Simulation summary

We ran RPBE//rev-vdW-DF2 on the reaction Rh(hfac)(CO)2(g) + 3/4 Al(CH3)3(g) → Rh(s) + 3/4 Al(hfac)(CH3)2(g) + 1/2 CF3CHO(g) + 1/2 C2H4(g) + 2 CO(g) (hfac: hexafluoroacetylacetonate) (remark: this method missed its lab check, putting depositions too far uphill) and found that its ΔE$_{rxn}$ (electronic) is 0.48 eV, its Gibbs free energy of reaction at 200 °C and 1 bar partial pressure of each gas is -0.99 eV, its Gibbs free energy of reaction at 300 °C and 1 bar partial pressure of each gas is -1.27 eV and its Gibbs free energy of reaction at 400 °C and 1 bar partial pressure of each gas is -1.55 eV.
We ran optB88-vdW//rev-vdW-DF2 on the reaction Mo(CH2CHCH2)Cp(CO)2(g) + 7 O2(g) → Mo(s) + 6 CO2(g) + 4 CO(g) + 5 H2(g) (remark: this method missed its lab check, putting depositions too far uphill) and found that its ΔE$_{rxn}$ (electronic) is -23.85 eV, its Gibbs free energy of reaction at 200 °C and 1 bar partial pressure of each gas is -29.06 eV, its Gibbs free energy of reaction at 300 °C and 1 bar partial pressure of each gas is -29.96 eV and its Gibbs free energy of reaction at 400 °C and 1 bar partial pressure of each gas is -30.86 eV.
When the reaction 5/3 AlH3(N(CH3)3)(g) + WBr5(g) → W(s) + 5/3 AlBr3(g) + 5/3 N(CH3)3(g) + 5/2 H2(g) is calculated with RPBE//rev-vdW-DF2 (remark: this method missed its lab check, putting depositions too far uphill), the ΔE$_{rxn}$ (electronic) is -4.44 eV, the Gibbs free energy of reaction at 200 °C and 1 bar partial pressure of each gas is -6.46 eV, the Gibbs free energy of reaction at 300 °C and 1 bar partial pressure of each gas is -6.84 eV and the Gibbs free energy of reaction at 400 °C and 1 bar partial pressure of each gas is -7.23 eV.
We ran RPBE//rev-vdW-DF2 on the reaction 2 NiCp(NO)(g) + 5/2 [AlH(CH3)2]2(g) → Ni2Al3(s) + 2 AlCp(g) + 2 CO(g) + 3/2 H2(g) + N2(g) + 8 CH4(g) (remark: this method missed its lab check, putting depositions too far uphill) and found that its ΔE$_{rxn}$ (electronic) is -6.36 eV, its Gibbs free energy of reaction at 200 °C and 1 bar partial pressure of each gas is -12.03 eV, its Gibbs free energy of reaction at 300 °C and 1 bar partial pressure of each gas is -13.17 eV and its Gibbs free energy of reaction at 400 °C and 1 bar partial pressure of each gas is -14.28 eV.
When the reaction Ru(acac)2(CO)2(g) → Ru(s) + 3 C2H4(g) + 6 CO(g) + H2(g) (acac: acetylacetonate) is calculated with RPBE//rev-vdW-DF2 (remark: this method missed its lab check, putting depositions too far uphill), the ΔE$_{rxn}$ (electronic) is 7.13 eV, the Gibbs free energy of reaction at 200 °C and 1 bar partial pressure of each gas is -0.35 eV, the Gibbs free energy of reaction at 300 °C and 1 bar partial pressure of each gas is -1.73 eV and the Gibbs free energy of reaction at 400 °C and 1 bar partial pressure of each gas is -3.09 eV.
We ran RPBE//rev-vdW-DF2 on the reaction 5 Ti(CH3)2Cp2(g) + 9 SiH2Cl2(g) → Ti5Si3(s) + 10 CpH(g) + 6 SiHCl3(g) + 10/3 CH3CH2CH3(g) + 8/3 H2(g) (remark: this method missed its lab check, putting depositions too far uphill) and found that its ΔE$_{rxn}$ (electronic) is -2.35 eV, its Gibbs free energy of reaction at 200 °C and 1 bar partial pressure of each gas is -7.42 eV, its Gibbs free energy of reaction at 300 °C and 1 bar partial pressure of each gas is -8.51 eV and its Gibbs free energy of reaction at 400 °C and 1 bar partial pressure of each gas is -9.55 eV.
When the reaction 7 [Al(CH3)2Cl]2(g) + ZrF4(g) → ZrAl3(s) + 7 Al(CH3)Cl2(g) + 4 AlF(g) + 21 CH3(g) is calculated with RPBE//rev-vdW-DF2 (remark: this method missed its lab check, putting depositions too far uphill), the ΔE$_{rxn}$ (electronic) is 47.67 eV, the Gibbs free energy of reaction at 200 °C and 1 bar partial pressure of each gas is 28.23 eV, the Gibbs free energy of reaction at 300 °C and 1 bar partial pressure of each gas is 24.70 eV and the Gibbs free energy of reaction at 400 °C and 1 bar partial pressure of each gas is 21.22 eV.
We ran rev-vdW-DF2 on the gas–solid reaction Ti(CH$_3$)Cl$_3$(g) + 4 SiH$_2$Cl$_2$(g) → TiSi$_2$(s) + 2 SiCl$_2$(g) + CH$_4$(g) + 7 HCl(g), written per Ti(CH$_3$)Cl$_3$ molecule (remark: this method missed its lab check, putting depositions too far uphill) and found that its ΔE$_{rxn}$ (electronic) is 6.81 eV, its Gibbs free energy of reaction at 200 °C and 1 bar partial pressure of each gas is 3.73 eV, its Gibbs free energy of reaction at 300 °C and 1 bar partial pressure of each gas is 3.12 eV and its Gibbs free energy of reaction at 400 °C and 1 bar partial pressure of each gas is 2.50 eV.
We ran optB88-vdW//rev-vdW-DF2 on the reaction 1/2 [Cu(Me-amd)]2(g) + HCOOH(g) → Cu(s) + HMe-amd(g) + CO2(g) + 1/2 H2(g) (HMe-amd: N,N'-dimethylacetamidine, Me-amd: N,N'-dimethylacetamidinate) (remark: this method missed its lab check, putting depositions too far uphill) and found that its ΔE$_{rxn}$ (electronic) is -0.66 eV, its Gibbs free energy of reaction at 200 °C and 1 bar partial pressure of each gas is -1.44 eV, its Gibbs free energy of reaction at 300 °C and 1 bar partial pressure of each gas is -1.58 eV and its Gibbs free energy of reaction at 400 °C and 1 bar partial pressure of each gas is -1.72 eV.
When the reaction Ni(iPr-dad)2(g) + 1/2 Si2Cl6(g) + 3/2 H2(g) → NiSi(s) + 2 CH3C(CH2)NH2(g) + 2 CH2CNH(g) + 3 C2H4(g) + 3 HCl(g) (iPr-dad: 1,4-diisopropyl-1,4-diazabutadiene) is calculated with RPBE//rev-vdW-DF2 (remark: this method missed its lab check, putting depositions too far uphill), the ΔE$_{rxn}$ (electronic) is 4.99 eV, the Gibbs free energy of reaction at 200 °C and 1 bar partial pressure of each gas is -1.49 eV, the Gibbs free energy of reaction at 300 °C and 1 bar partial pressure of each gas is -2.72 eV and the Gibbs free energy of reaction at 400 °C and 1 bar partial pressure of each gas is -3.94 eV.
When the reaction 1/2 [CoCl2]2(g) + 5/6 Si3H8(g) → CoSi2(s) + 1/2 SiCl4(g) + 10/3 H2(g) is calculated with optB88-vdW//rev-vdW-DF2 (remark: this method missed its lab check, putting depositions too far uphill), the ΔE$_{rxn}$ (electronic) is -3.80 eV, the Gibbs free energy of reaction at 200 °C and 1 bar partial pressure of each gas is -4.77 eV, the Gibbs free energy of reaction at 300 °C and 1 bar partial pressure of each gas is -4.95 eV and the Gibbs free energy of reaction at 400 °C and 1 bar partial pressure of each gas is -5.13 eV.
When the reaction CoCp2(g) + 5 HCHO(g) → Co(s) + 5 C2H2(g) + 5 CO(g) + 5 H2(g) is calculated with r²SCAN+rVV10//rev-vdW-DF2 (remark: this method missed its lab check, putting depositions too far uphill), the ΔE$_{rxn}$ (electronic) is 13.05 eV, the Gibbs free energy of reaction at 200 °C and 1 bar partial pressure of each gas is 5.59 eV, the Gibbs free energy of reaction at 300 °C and 1 bar partial pressure of each gas is 4.30 eV and the Gibbs free energy of reaction at 400 °C and 1 bar partial pressure of each gas is 2.99 eV.
When the reaction 12 ScSi(s) + Sc(Me-amd)3(g) → 7 ScH2(s) + 6 ScN(s) + 12 SiC(s) + 13/2 H2(g) (Me-amd: N,N'-dimethylacetamidinate) is calculated with optB88-vdW//rev-vdW-DF2 (remark: this method missed its lab check, putting depositions too far uphill), the ΔE$_{rxn}$ (electronic) is -21.29 eV, the Gibbs free energy of reaction at 200 °C and 1 bar partial pressure of each gas is -25.04 eV, the Gibbs free energy of reaction at 300 °C and 1 bar partial pressure of each gas is -25.20 eV and the Gibbs free energy of reaction at 400 °C and 1 bar partial pressure of each gas is -25.38 eV.
We ran r²SCAN+rVV10//rev-vdW-DF2 on the reaction Pt(CH3)2(cod)(g) + 6 H2(g) → Pt(s) + 5/2 C2H4(g) + 5 CH4(g) (cod: 1,5-cyclooctadiene) (remark: this method missed its lab check, putting depositions too far uphill) and found that its ΔE$_{rxn}$ (electronic) is -4.49 eV, its Gibbs free energy of reaction at 200 °C and 1 bar partial pressure of each gas is -4.92 eV, its Gibbs free energy of reaction at 300 °C and 1 bar partial pressure of each gas is -5.15 eV and its Gibbs free energy of reaction at 400 °C and 1 bar partial pressure of each gas is -5.36 eV.
When the reaction Ni(iPr-dad)2(g) + 2 (CH3)3CNH2(g) → Ni(s) + 6 CH3CH(CH3)NCH2(g) (iPr-dad: 1,4-diisopropyl-1,4-diazabutadiene) is calculated with RPBE//rev-vdW-DF2 (remark: this method missed its lab check, putting depositions too far uphill), the ΔE$_{rxn}$ (electronic) is 2.31 eV, the Gibbs free energy of reaction at 200 °C and 1 bar partial pressure of each gas is -0.88 eV, the Gibbs free energy of reaction at 300 °C and 1 bar partial pressure of each gas is -1.47 eV and the Gibbs free energy of reaction at 400 °C and 1 bar partial pressure of each gas is -2.05 eV.
We ran optB88-vdW//rev-vdW-DF2 on the reaction 3 HfBr4(g) + 9/2 N2H4(g) → Hf3N4(s) + 3/2 N2(g) + 12 HBr(g) + 2 NH3(g) (remark: this method missed its lab check, putting depositions too far uphill) and found that its ΔE$_{rxn}$ (electronic) is 2.10 eV, its Gibbs free energy of reaction at 200 °C and 1 bar partial pressure of each gas is -4.15 eV, its Gibbs free energy of reaction at 300 °C and 1 bar partial pressure of each gas is -5.11 eV and its Gibbs free energy of reaction at 400 °C and 1 bar partial pressure of each gas is -6.07 eV.
When the reaction IrH(PF3)4(g) + 4 N2O(g) → Ir(s) + 4 POF3(g) + 1/2 H2(g) + 4 N2(g) is calculated with RPBE//rev-vdW-DF2 (remark: this method missed its lab check, putting depositions too far uphill), the ΔE$_{rxn}$ (electronic) is -10.14 eV, the Gibbs free energy of reaction at 200 °C and 1 bar partial pressure of each gas is -12.69 eV, the Gibbs free energy of reaction at 300 °C and 1 bar partial pressure of each gas is -13.16 eV and the Gibbs free energy of reaction at 400 °C and 1 bar partial pressure of each gas is -13.63 eV.
When the reaction 5 MoH2Cp2(g) + 3/2 Si2H6(g) → Mo5Si3(s) + 10 CpH(g) + 9/2 H2(g) is calculated with optB88-vdW//rev-vdW-DF2 (remark: this method missed its lab check, putting depositions too far uphill), the ΔE$_{rxn}$ (electronic) is -2.36 eV, the Gibbs free energy of reaction at 200 °C and 1 bar partial pressure of each gas is -7.82 eV, the Gibbs free energy of reaction at 300 °C and 1 bar partial pressure of each gas is -9.00 eV and the Gibbs free energy of reaction at 400 °C and 1 bar partial pressure of each gas is -10.15 eV.
We ran optB88-vdW//rev-vdW-DF2 on the reaction Mo((CH3)3CN)2(N(CH3)2)2(g) + 4 Si2Cl6(g) → MoSi2(s) + 6 SiCl4(g) + 2 CH3C(CH2)CH3(g) + 2 CH3NCH2(g) + 2 H2(g) + N2(g) (remark: this method missed its lab check, putting depositions too far uphill) and found that its ΔE$_{rxn}$ (electronic) is 2.79 eV, its Gibbs free energy of reaction at 200 °C and 1 bar partial pressure of each gas is -3.23 eV, its Gibbs free energy of reaction at 300 °C and 1 bar partial pressure of each gas is -4.30 eV and its Gibbs free energy of reaction at 400 °C and 1 bar partial pressure of each gas is -5.36 eV.
We ran r²SCAN+rVV10//rev-vdW-DF2 on the reaction 1/2 W(s) + SiH4(g) → 1/2 WSi2(s) + 2 H2(g) (remark: not checked against measurements) and found that its ΔE$_{rxn}$ (electronic) is -0.68 eV, its Gibbs free energy of reaction at 200 °C and 1 bar partial pressure of each gas is -1.17 eV, its Gibbs free energy of reaction at 300 °C and 1 bar partial pressure of each gas is -1.26 eV and its Gibbs free energy of reaction at 400 °C and 1 bar partial pressure of each gas is -1.36 eV.
We ran optB88-vdW//rev-vdW-DF2 on the reaction 2 Ti(C6H6)2(g) + 1/2 Si2Cl6(g) → TiSi(s) + TiCl3(g) + 2 C6H6(g) + 6 C2H2(g) (remark: this method missed its lab check, putting depositions too far uphill) and found that its ΔE$_{rxn}$ (electronic) is 12.05 eV, its Gibbs free energy of reaction at 200 °C and 1 bar partial pressure of each gas is 6.20 eV, its Gibbs free energy of reaction at 300 °C and 1 bar partial pressure of each gas is 5.09 eV and its Gibbs free energy of reaction at 400 °C and 1 bar partial pressure of each gas is 3.98 eV.
We ran r²SCAN+rVV10//rev-vdW-DF2 on the reaction Cu(P(CH3)3)Cp(g) + 2 AlH3(N(CH3)3)(g) → CuAl(s) + AlCp(g) + 2 N(CH3)3(g) + P(CH3)3(g) + 3 H2(g) (remark: this method missed its lab check, putting depositions too far uphill) and found that its ΔE$_{rxn}$ (electronic) is 0.26 eV, its Gibbs free energy of reaction at 200 °C and 1 bar partial pressure of each gas is -2.23 eV, its Gibbs free energy of reaction at 300 °C and 1 bar partial pressure of each gas is -2.71 eV and its Gibbs free energy of reaction at 400 °C and 1 bar partial pressure of each gas is -3.18 eV.
We ran r²SCAN+rVV10//rev-vdW-DF2 on the reaction Cu(hfac)(vtms)(g) + 2 Al(C2H5)3(g) → CuAl2(s) + vtms(g) + 3/5 CHCCHCCF2(g) + 6 C2H4(g) + 2 CO(g) + 1/2 H2(g) + 24/5 HF(g) (hfac: hexafluoroacetylacetonate, vtms: vinyltrimethylsilane, SiC5H12) (remark: this method missed its lab check, putting depositions too far uphill) and found that its ΔE$_{rxn}$ (electronic) is 8.43 eV, its Gibbs free energy of reaction at 200 °C and 1 bar partial pressure of each gas is -0.81 eV, its Gibbs free energy of reaction at 300 °C and 1 bar partial pressure of each gas is -2.56 eV and its Gibbs free energy of reaction at 400 °C and 1 bar partial pressure of each gas is -4.29 eV.
We ran r²SCAN+rVV10//rev-vdW-DF2 on the reaction MoH2Cp2(g) + NH3(g) → MoN(s) + 25/6 C2H2(g) + 5/3 CH4(g) (remark: this method missed its lab check, putting depositions too far uphill) and found that its ΔE$_{rxn}$ (electronic) is 7.10 eV, its Gibbs free energy of reaction at 200 °C and 1 bar partial pressure of each gas is 3.73 eV, its Gibbs free energy of reaction at 300 °C and 1 bar partial pressure of each gas is 3.10 eV and its Gibbs free energy of reaction at 400 °C and 1 bar partial pressure of each gas is 2.46 eV.
We ran optB88-vdW//rev-vdW-DF2 on the reaction Ni(iPr-dad)2(g) + Al(C2H5)3(g) → NiAl(s) + 2 iPr-dad(g) + 3/2 C2H4(g) + 3/2 C2H6(g) (iPr-dad: 1,4-diisopropyl-1,4-diazabutadiene) (remark: this method missed its lab check, putting depositions too far uphill) and found that its ΔE$_{rxn}$ (electronic) is -0.01 eV, its Gibbs free energy of reaction at 200 °C and 1 bar partial pressure of each gas is -2.37 eV, its Gibbs free energy of reaction at 300 °C and 1 bar partial pressure of each gas is -2.83 eV and its Gibbs free energy of reaction at 400 °C and 1 bar partial pressure of each gas is -3.28 eV.
We ran r²SCAN+rVV10//rev-vdW-DF2 on the reaction Sc(N(CH3)2)3(g) + SiHCl3(g) → ScSi(s) + 14/5 CH3NCH2(g) + 1/5 HCN(g) + 1/2 H2(g) + 1/5 CH4(g) + 3 HCl(g) (remark: this method missed its lab check, putting depositions too far uphill) and found that its ΔE$_{rxn}$ (electronic) is 5.54 eV, its Gibbs free energy of reaction at 200 °C and 1 bar partial pressure of each gas is 1.95 eV, its Gibbs free energy of reaction at 300 °C and 1 bar partial pressure of each gas is 1.30 eV and its Gibbs free energy of reaction at 400 °C and 1 bar partial pressure of each gas is 0.65 eV.
We ran optB88-vdW//rev-vdW-DF2 on the reaction 19/16 Mo5Si3(s) + MoCl5(g) → 37/16 Mo3Si(s) + 5/4 SiCl4(g) (remark: this method missed its lab check, putting depositions too far uphill) and found that its ΔE$_{rxn}$ (electronic) is -2.25 eV, its Gibbs free energy of reaction at 200 °C and 1 bar partial pressure of each gas is -2.24 eV, its Gibbs free energy of reaction at 300 °C and 1 bar partial pressure of each gas is -2.24 eV and its Gibbs free energy of reaction at 400 °C and 1 bar partial pressure of each gas is -2.23 eV.
When the reaction Al(CH3CH(CH2)CH3)3(g) + Ru(dmbd)(CO)3(g) → RuAl(s) + dmbd(g) + 3 CH3C(CH2)CH3(g) + 3 CO(g) + 3/2 H2(g) (dmbd: 2,3-dimethylbutadiene) is calculated with r²SCAN+rVV10//rev-vdW-DF2 (remark: this method missed its lab check, putting depositions too far uphill), the ΔE$_{rxn}$ (electronic) is 4.02 eV, the Gibbs free energy of reaction at 200 °C and 1 bar partial pressure of each gas is -1.15 eV, the Gibbs free energy of reaction at 300 °C and 1 bar partial pressure of each gas is -2.10 eV and the Gibbs free energy of reaction at 400 °C and 1 bar partial pressure of each gas is -3.04 eV.
When the reaction 3/2 Al(C2H5)3(g) + IrCl(CO)3(g) → IrAl(s) + 1/2 Al(C2H5)Cl2(g) + 2 C2H4(g) + 2 C2H6(g) + 3 CO(g) is calculated with RPBE//rev-vdW-DF2 (remark: this method missed its lab check, putting depositions too far uphill), the ΔE$_{rxn}$ (electronic) is -0.99 eV, the Gibbs free energy of reaction at 200 °C and 1 bar partial pressure of each gas is -4.27 eV, the Gibbs free energy of reaction at 300 °C and 1 bar partial pressure of each gas is -4.90 eV and the Gibbs free energy of reaction at 400 °C and 1 bar partial pressure of each gas is -5.52 eV.